First-principles data

Crystal & System & Theory & Remark & Transition level above valence band of amorphous Hf0.5Zr0.5O2 (+1/-1) [eV] & Transition level below conduction band of amorphous Hf0.5Zr0.5O2 (+1/-1) [eV] & Transition level above valence band of amorphous SiO2 (+1/-1) [eV] & Transition level below conduction band of amorphous SiO2 (+1/-1) [eV] \\
\hline
H_i point defect near the interface of a-Hf₀.₅Zr₀.₅O₂ on a-SiO₂ & depth of 0.1 Å in amorphous Hf₀.₅Zr₀.₅O₂ from interface 1, 1 O neighbor(s) in charge state +1, 1 Hf neighbor(s) in charge state -1 & DFT-HSE06 & one site in one model; includes a wider rearrangement of the stack; not converged with the cell's size; its depth differs with its charge; this method missed its lab check & 3.61 & 1.70 & 4.39 & 3.08 \\